First-principles data

Mg3CuAl3Ge2 [P31m], neutral antisite germanium on the magnesium sublattice (Ge_Mg), 27 atoms per supercell / DFT (r2SCAN) / mean radial shift ⟨Δr⟩ of the defect's first neighbours (negative if inward): -0.001 angstrom / maximum displacement of a host atom from its unrelaxed position: 0.037 angstrom
ZnSe [R3m] / DFT-PBEsol / computed minimum vertical band gap: 1.259 eV; vs experiment: ZnSe (F-43m): band gap 2.6 eV (300 K)
(0 0 1) Ir6CoGa5 surface [Immm], d_slab = 19.1 Å / hybrid DFT (HSE06) / magnetic moment per atom: 0.2 μB per atom
InAl3As2Sb2 [R3m], (11-20) surface, 10.6 Å film / MS-PBEl / electron affinity χ: 4.2 eV
Pb6SSe2Te3 [P3m1], phosphorus substitutional on selenium (P_Se) (site 2 of 2), 1 out of 8 / DFT (LDA) (remark: doubtful: it includes the strain energy of another functional's geometry) / substitution energy: 1.3 eV
Y3In3TiS8 [R-3m], neutral H interstitial, 30-atom cell, from the pure elements / vdW-DF3-opt1 / energy of formation: 1.0 eV
VSe2 [Cmce], atomically thin sheet, 4 monolayers / HSE06+D3(BJ) / VBM depth below vacuum: 5.9 eV
(1 0 0) Al6P5Sb surface [C2], d_slab = 11.8 Å / HISS / computed electronic band gap: 1.8 eV
YCu2BiO2Se2 [P4mm], phosphorus substitutional on selenium (P_Se) (site 1 of 2), 1 out of 8 / DFT (r2SCAN) / computed maximum bandgap in the neighbourhood of the Fermi energy: 0.649 eV / computed energy separation between the highest filled and lowest empty states: 0.000 eV
Y2Cu2Te [P-6m2] / DFT (r2SCAN) / a-axis length: 4.131 angstrom / length of lattice vector c: 7.838 angstrom
RbCaVCl6 [P312], neutral interstitial calcium (Ca_i), 27 atoms per supercell / hybrid DFT (HSE06) (remark: doubtful: the run may have ended in a false, metastable or unconverged electronic or spin state) / computed maximum bandgap in the neighbourhood of the Fermi energy: 3.045 eV / computed energy separation between the highest filled and lowest empty states: 3.045 eV / maximum atom-resolved spin moment: 2.254 μB
YVGe [P4/nmm] / DFT-PBEsol (remark: without LO-TO splitting) / highest optical phonon frequency at Γ: 288 1/cm
Ta4V3Rh [P4/mmm], molybdenum substitutional on vanadium (Mo_V) (site 3 of 3), 1 out of 12 / r²SCAN+rVV10 / substitution energy: -0.5 eV
(1 1 0) PtNi4 surface [I4/m], d_slab = 4.0 Å / hybrid DFT (HSE06) (remark: doubtful) / work function φ: 4.2 eV
Y3SbO7 [Cmcm], silicon substitutional on antimony (Si_Sb), 1 out of 4 / hybrid DFT (HSE06) / computed maximum bandgap in the neighbourhood of the Fermi energy: 3.054 eV / computed energy separation between the highest filled and lowest empty states: 2.104 eV / total spin magnetic moment of the cell: 1 μB / maximum atom-resolved spin moment: 0.437 μB
Sc3Ti5N8 [R-3m] / MS0 / N(E) within ~0.4 eV of EF: 0.329 states/eV per atom